Simulation summary

NH-terminated TiN(111) (1 ML of NH on the sites of the next N layer), F atom (in ClF, which has no bond to the surface; bonded to Cl) of reacted ClF3 (split into ClF2 (on Ti) and F (on Ti)), coverage 1.08 per nm² by r²SCAN ΔSCF on r²SCAN+rVV10 geometries (remark: not checked against measurements; an idealized termination; other products may be lower) => initial-state part of the F 1s shift (relative to F bonded to Cl in gaseous ClF3, a mean over 3 such atoms, after adding the adsorbate-free surface's work function) -2.83 eV
the reaction SiH3Cl* → SiH3* + Cl* on Si-terminated Mo3Si(110) precovered with 8.9 Cl per nm², 1.35 nm² cell by harmonic transition-state theory on optB88-vdW//rev-vdW-DF2 (remark: the same calculation in rev-vdW-DF2 missed its lab check on clean surfaces' barriers; the layer rearranges into a higher form than its reference, and a lower one may exist; the saddle has no imaginary mode on a rigid slab; DFT didn't follow the whole path) => log₁₀(k_−1/s⁻¹), reverse step, per site with θ = 1 for each reacting adsorbate, T = 300 °C 3.8
rupture of the Si–N linkage upon H2F3⁻ attack on Si(NH2)F2–N(SiH3)2 (a molecular model of silicon nitride) in aqueous media, 3 further explicit waters, etchant at 1 mol/L, associative path by LC-ωPBE-D3(BJ)/SMD//B3LYP-D4 (remark: this method missed its lab check; the change with temperature is unreliable; ωB97M-V's Si-N barriers are far below those from measured etch rates) => log10 of the Eyring rate constant per bond (s⁻¹) at 80 °C and 1 M etchant 5.1
(0001)-oriented α-Al2O3 with a hydroxylated surface (15.3 bridging OH sites/nm²), band of the bend of OH bonded to two Al (the 3rd highest in wavenumber of 4 such; one mode per cell) at the reacting site after the step O-SiMe3* + AlMe3 → O-AlMe2* + SiMe4 (earlier: SiMe3(NMe2) binds at O-H and loses NMe2 as HNMe2), 1.4 nm² cell by PBEsol (remark: not checked against measurements; the product may have lower forms; less sure, as it couples to atoms that were held) => integrated IR absorption intensity per cell, polarised along the surface normal 17 km/mol
α-quartz SiO2 in P3221, B on Si's site next to interstitial Li, charge +1, spin 1/2, about C1 symmetry, nucleus: Si with 4 O at 1.60 to 1.63 Å, 3.45 Å from the atom with the most spin by PBEsol on HSE06 geometries (remark: the isotropic part lacks core polarization) => isotropic ²⁹Si hyperfine parameter A_iso 2.75 MHz, anisotropic ²⁹Si hyperfine constant b (A∥ = a + 2b) -0.47 MHz
amorphous indium gallium oxide with an atomic In:Ga ratio of 1:2, Ga atom (bonded to 4 O; to 6 O without the defect; 2.24 Å from the defect) at an O vacancy (charge +2; the missing O was bonded to 2 In and 1 Ga; nearest metals In at 2.1 Å, Ga at 2.2 Å, In at 2.5 Å, In at 2.9 Å and In at 3.1 Å) by r2SCAN (remark: not checked against measurements; a learned potential made the glass; includes a lasting rearrangement of the glass; without the cell's charged background, about 0.2 eV higher per unit of positive charge; with the core hole its sign may differ) => Ga 1s binding energy shift without final-state effects, relative to the Ga average in the defect-free film 0.21 eV, defect-induced initial-state shift in the Ga 1s binding energy of the same atom 0.49 eV
C in Fd-3m, Be on C's site next to N on C's site, charge +1, spin 1, about C3v symmetry, nucleus: C with 4 C at 1.54 Å, 3.8 Å from the atom with the most spin, mean of 6 alike by r²SCAN on HSE06 geometries (remark: in a test radical the isotropic part was over 25% off the all-electron value) => carbon-13 contact hyperfine coupling 1.23 MHz, ¹³C anisotropic hyperfine parameter b (A∥ = a + 2b) 0.87 MHz
GaAlAs2 (P-4m2) with Be on 3.12% of the Al sites (3.4×10²⁰ cm⁻³), ordered alloy, periodic array of neutral dopants, at the undoped r2SCAN lattice, no spin-orbit coupling by LAK on r²SCAN geometries (remark: not checked against measurements) => cell volume times rms matrix element of the dopant potential between valence states separated by 0.48 Å⁻¹ and lying 0.17 eV from the band edge 35 eV Å³
β-gallium sesquioxide in C2/m, Be_Ga–Hf_Ga complex, charge +1, spin 1/2, on the Ga site with 4 O at a mean 1.84 Å and the Ga site with 6 O at a mean 2.00 Å, about C1 symmetry, nucleus: Hf with 6 O at 2.02 to 2.13 Å, part of the defect, 4.68 Å from the atom with the most spin by DD-PBE0 on HSE06 geometries => spin-up minus spin-down electron count in the atom's Voronoi cell 0.000 electrons
amorphous gallium zinc oxide with an atomic Ga:Zn ratio of 1:1, O atom (bonded to 1 Ga and 3 Zn; 3.34 Å from the defect) at an O vacancy holding two H (charge +2; as one H on metal and a hydroxyl; the missing O was bonded to 2 Ga and 1 Zn; nearest metals Ga at 1.5 Å, Zn at 2.4 Å, Ga at 2.5 Å, Zn at 3.1 Å and Zn at 3.3 Å) by LAK on r²SCAN geometries (remark: such values missed their lab check; a learned potential made the glass) => ¹⁷O quadrupole coupling constant (C_Q) -2.84 MHz
wurtzite ZnO with Be on 8.33% of the cation sites, (0001) film at -3% biaxial strain, one quasi-random Zn44Be4O48 cell, lowest unconstrained path found for polarization reversal in 48 formula units by r2SCAN (remark: not checked against measurements) => energy barrier to polarisation reversal, ΔE_b 69.0 meV per formula unit
amorphous HfO2 between Ti3AlC(001) electrodes, Al atom (bonded to 1 N at 2.07 Å and 5 Ti at 2.65 to 3.00 Å; bonded to the added N; in the electrode's outer plane) at interstitial N (0.3 Å outside the electrode's outer plane) in a stack by PBEsol ΔSCF on r²SCAN geometries (remark: atoms' shifts narrowly missed their lab check; one small model of the interface; the stack's own moments are left out) => Al 2p BE (vs. E_F, calibrated to one measured line) 72.55 eV
amorphous indium gallium oxide with an atomic In:Ga ratio of 1:1, In atom (neighbours O at 2.04, 2.12, 2.22 and 2.24 Å; H at 1.81 Å; nearest metal In at 3.24 Å; 1.81 Å from the defect) at interstitial H (charge -1; as H on metal; nearest metals In at 1.8 Å, In at 2.2 Å, In at 2.5 Å, Ga at 3.0 Å and Ga at 3.2 Å) by r2SCAN (remark: not checked against measurements; a learned potential made the glass; usually not the lowest form at this charge; without the cell's charged background, about 0.2 eV higher per unit of positive charge; with the core hole its sign may differ) => In 1s binding energy shift without final-state effects, relative to the In average in the defect-free film -0.16 eV, defect-induced initial-state shift in the In 1s binding energy of the same atom -0.31 eV
HfZrO4 in Pc, N on O's site, on the O site with 2 Hf + 1 Zr neighbours at a mean 2.11 Å, net spin 1 μB at charge +2 and 0 μB at charge +1, in a metastable form at charge +1 by HSE06 (remark: the host also self-traps holes; such energies were too low in their lab check) => vertical optical emission energy, defect to valence band, charge +1 before capture 0.91 eV, vertical optical ionization energy, hole to the valence band, initial charge state +2 3.39 eV
polar orthorhombic (Pca21) Hf0.5Zr0.5O2 with Ca on 3.12% of the cation sites and Ta on 6.25% of the cation sites, stress-free, one quasi-random Zr15Hf14Ta2CaO64 cell, lowest unconstrained path found for polarization reversal in 32 formula units by HSE06 on r²SCAN+rVV10 geometries => calculated bandgap (at the transition state) 5.39 eV
clean (110) facet of RuAl, ordered monolayer of the phosphonic acid C6H7O3P (R-PO(OH)2 → RPO3* + H2, R = phenyl) by optB88-vdW on rev-vdW-DF2 geometries (remark: not checked against measurements; r2SCAN+rVV10's magnetism here may be an artefact; a small difference, which magnifies errors; at one density or more, the molecules pull a cation off the surface, and may etch it) => ΔE per added molecule (3.19 → 3.99 molecules/nm², ΔE < 0 favorable) 0.3 eV
the reaction CH3CHCH2* → CH3CHCH* + H* on Al/Cu-terminated θ-CuAl2(101) by harmonic transition-state theory on RPBE//rev-vdW-DF2 (remark: the reactant is unbound in this method, so this means little) => log10 k_fwd (s⁻¹) at 200 °C 3.1, log10 k_fwd (s⁻¹) at 300 °C 4.9, log10 k_fwd (s⁻¹) at 400 °C 6.1
bilayer of α-In2Se3-type Al2Te3 (fourfold side up) on α-In2Se3-type Al2Te3 (fourfold side down) midway between AbBcA BcAaB and AbBcA CaBbC stacking, sites lettered from the bottom, anions in capitals by LDA (remark: not checked against measurements) => ΔE vs. AbBcA BcAaB stacking 31.65 meV per unit cell, distance from the top atomic plane of the lower layer to the bottom atomic plane of the upper layer 3.407 Å
divanadium nitride (V2N) in P-31m, Ti_i defect by optB86b-vdW on r²SCAN geometries (remark: not checked against measurements; it pushes an atom of V off its site) => heat of solution of Ti from bulk titanium 4.44 eV
single Mg adatom on β-Si3N4(10-10) with 4.5 NH2 and 4.5 NH per nm², unreacted with the surface by r²SCAN+rVV10 (remark: this method missed its lab check) => binding energy relative to the free atom (positive = bound) 0.36 eV
amorphous indium zinc oxide with an atomic In:Zn ratio of 1:2, Zn atom (bonded to 3 O; to 4 O without the defect; 1.91 Å from the defect) at an O vacancy (charge 0; the missing O was bonded to 2 In and 2 Zn; nearest metals In at 1.5 Å, Zn at 1.9 Å, Zn at 2.4 Å, In at 2.5 Å and Zn at 2.9 Å) by r2SCAN (remark: not checked against measurements; a learned potential made the glass; includes a lasting rearrangement of the glass; with the core hole its sign may differ) => Zn 1s binding energy shift without final-state effects, relative to the Zn average in the defect-free film 0.79 eV, defect-induced initial-state shift in the Zn 1s binding energy of the same atom 0.78 eV
initially bare amorphous HfO2, then modified (O replaced by 2 Cl: 7.5 per nm²), recoil ejection of HfCl3 from the surface, kick along the outward normal to the group HfCl3 as a whole, which has 3 Hf-Cl bonds to the surface and whose Hf lies 1.39 Å below the highest atom, 1.19 nm² cell at 0 K by r2SCAN (remark: not checked against measurements; a learned potential made the glass) => neutral HfCl3 removal energy at frozen geometry 6.43 eV
reaction Ir(C2H4)2(Cp)* → Ir(cyclo[CCHCHCHCH])(C2H4)2* + H* on Ir(111) precovered with 5.6 NH per nm², 1.61 nm² cell by r²SCAN+rVV10//rev-vdW-DF2 (remark: the same calculation in rev-vdW-DF2 missed its lab check on clean surfaces' barriers; the layer rearranges into a lower form than its reference; counts from the reactant's rearranged layer; the search may have missed a lower arrangement of the layer) => activation energy from the adsorbed reactant 0.51 eV
reaction AlH(N(CH3)3)* → Al(N(CH3)3)* + H* on Al/Cu-terminated η2-CuAl(001) (axes b < c < a) by r²SCAN+rVV10//rev-vdW-DF2 (remark: this method puts whole depositions too far uphill) => reaction energy for separately adsorbed reactants and products 0.34 eV